First-principles data

Nb2N (P-31m), dissolved Mo, rich limits set by the pure elements or spontaneous vacancies, ignoring other compounds | r²SCAN (remark: this method missed its lab check; this route is in doubt) | activation energy for Nb-vacancy-mediated diffusion at equilibrium under Nb-rich conditions, referenced to the most stable site: 5.97 eV | equilibrium activation energy Q for diffusion via Nb vacancies in the N-rich limit, measured from its lowest-energy site: 4.39 eV
the reaction BH2OCH(CH2N(CH3)2)(CH3)* → dmap* + BH2* on Cu(111), dmap: 1-dimethylamino-2-propoxide | optB88-vdW//rev-vdW-DF2 (remark: not checked against measurements) | reaction energy at infinite separation of the adsorbed species: 0.85 eV
Si<sub>30</sub>B<sub>8</sub>O<sub>72</sub> glass (a borosilicate with cation ratio B:Si = 4:15), reaction B-O + H2O → B-OH + H-O of one molecule with one B-O bond, at one 1.36 Å bond picked as typical, with the attacked B bonded to 3 O, and the leaving O to 1 B and 1 Si at an angle of 125° to the bond | rev-vdW-DF2 on r2SCAN+rVV10 geometries (remark: the same calculation in r2SCAN+rVV10 missed its lab check on reaction energies; the glass is a bond-switching model) | energy of the product minus that of the free molecule plus the empty glass: -0.09 eV
an isolated pair of neutral Nb and Au atoms, lowest electronic state found, relative to the separate atoms | scalar-relativistic CCSD(T) (remark: not checked against measurements) | interaction energy at a separation of 0.35 Å: 10854.7 eV | interaction energy at a separation of 0.8 Å: 695.4 eV | interaction energy at a separation of 0.9 Å: 417.7 eV | interaction energy at a separation of 1 Å: 255.7 eV | interaction energy at a separation of 1.1 Å: 159.3 eV | interaction energy at a separation of 1.2 Å: 100.5 eV
substitutional H on an O site in amorphous indium gallium oxide (In/Ga = 1/2), mean over sites, Fermi level at the conduction band minimum, against ½O2 and ½H2 | HSE06 (relaxed in HSE06) (remark: a learned potential made the glass; not checked against measurements) | formation energy at charge +1: 3.46 eV
wurtzite AlN co-doped with Ca (16.7% of cation sites) and Si (16.7% of cation sites), (0001) film at -1% biaxial strain, one quasi-random Al32Ca8Si8N48 cell | GGA-PBEsol (remark: not checked against measurements) | open-circuit longitudinal sound velocity along the c axis: 9.63 km s⁻¹
single tungsten atom substituted into the palladium lattice 4.5 Å beneath the (111) face | rev-vdW-DF2 | perpendicular height of tungsten measured from the outermost atoms of the clean surface: -4.49 angstrom | shift of W from its lattice site: 0.02 angstrom | shortest W–Pd distance: 2.69 angstrom | Bader net atomic charge Q(W): 1.18 e | largest shift in a host atom's position: 0.05 angstrom
clean RuAl(110), surface Ru atom (bonded to H, 6 Al and 4 Ru, and to 2 C of the adsorbate; 0.2 Å above the adsorbate-free surface's top heavy atom) beside intact adsorbed acetylacetone (enol), coverage 1.00 per nm² | r2SCAN ΔSCF on r2SCAN+rVV10 geometries (remark: its lab check passed, but had no case like this; its calibration, in a metal, may not carry over) | Ru 3d5/2 binding energy (referenced to the Fermi level, calibrated to one measured line): 278.91 eV